Computed values

We ran PBE0-D3(BJ) on the gas-phase reaction W(NtBu)2Et2 → W(NtBu)2Et + Et and found that its initial-state W-C bond length for the ligand that is lost is 2.124 angstrom, its total Wiberg-Mayer bond index to the leaving ligand is 0.81, its relaxed force constant of the breaking bond is 225 N/m, its Bader charge of the leaving ligand in the reactant is -0.41 e and its electronic dissociation energy with fragments kept at their geometries in the reactant is 357 kJ mol⁻¹.

When the gas-phase reaction WCl5(C2H4) → WCl5 + C2H4 is calculated with PBE0-D3(BJ), the initial-state W-C bond length for the ligand that is lost is 2.638 angstrom, the total Wiberg-Mayer bond index to the leaving ligand is 0.41, the Bader charge of the leaving ligand in the reactant is 0.11 e and the electronic dissociation energy with fragments kept at their geometries in the reactant is 96 kJ mol⁻¹.

We ran PBE0-D3(BJ) on the gas-phase reaction W(iBu)Cl5 → WCl5 + iBu and found that its initial-state W-C bond length for the ligand that is lost is 2.177 angstrom, its total Wiberg-Mayer bond index to the leaving ligand is 0.79, its relaxed force constant of the breaking bond is 159 N/m, its Bader charge of the leaving ligand in the reactant is -0.03 e and its electronic dissociation energy with fragments kept at their geometries in the reactant is 240 kJ mol⁻¹.

We ran PBE0-D3(BJ) on the gas-phase reaction W(CO)5(NH3) → W(CO)4(NH3) + CO and found that its initial-state W-C bond length for the ligand that is lost is 2.036 angstrom, its total Wiberg-Mayer bond index to the leaving ligand is 0.87, its relaxed force constant of the breaking bond is 245 N/m, its Bader charge of the leaving ligand in the reactant is -0.32 e and its electronic dissociation energy with fragments kept at their geometries in the reactant is 225 kJ mol⁻¹.